Simulation summary

PBEsol on rescaled r2SCAN geometries predicts that S trapped at a vacancy in W in No. 223 (lowest-energy W site, S coordinated by 8 W) (remark: not checked against measurements) has a vacancy trapping energy of interstitial sulfur neglecting zero-point energy (positive when trapping is favorable) of 5.72 eV and an Eb(S–vacancy) for interstitial S (positive = bound, incl. r²SCAN ZPE) of 5.76 eV.